Simulation summary

Q: What does rev-vdW-DF2 give for one S atom filling a single Mo vacancy 1.1 Å beneath the Si-terminated (112) facet of tetragonal-phase MoSi2 (S moves off-site on relaxation) (remark: this method missed its lab check on pure metals; metastable, as the impurity lies lower away from the site)?
A: The substitution energy (S taken from gaseous H2S minus H2, Mo returned to solid Mo) is 1.95 eV and the segregation energy (from the like site 5.0 Å deep, negative if this site is favored) is -2.50 eV.

Task: estimate the r²SCAN+rVV10 on rescaled rev-vdW-DF2 geometries result for substitutional Zn at a site 1.2 Å below the Rh(110) surface (remark: the same calculation in rev-vdW-DF2 missed its lab check on pure metals).
Answer: substitution energy (Zn taken from solid Zn, Rh returned to solid Rh) -0.82 eV and segregation energy (from the like site 5.2 Å deep, negative if this site is favored) -0.21 eV

Task: estimate the rev-vdW-DF2 result for Ge substituting for one Al atom at a depth of 4.2 Å in Al/Ru-terminated RuAl(110) (remark: this method missed its lab check on pure metals).
Answer: substitution energy (Ge taken from solid Ge, Al returned to solid Al) 0.50 eV

Q: What does rev-vdW-DF2 give for Cu_Si in CoSi2(111) (Si termination, depth 6.1 Å) (remark: this method missed its lab check on pure metals; the thin clean slab is slightly more stable with its upper planes slid)?
A: The substitution energy (Cu taken from solid Cu, Si returned to solid Si) is 1.23 eV.

Task: estimate the rev-vdW-DF2 result for I in place of one Ti atom in the top plane of the Si/Ti-terminated C54-TiSi2(131) surface (off-site relaxation of I, indices for a cell with a < b < c) (remark: this method missed its lab check on pure metals; metastable, as the impurity lies lower away from the site).
Answer: substitution energy (I taken from gaseous HI minus ½ H2, Ti returned to solid Ti) 0.04 eV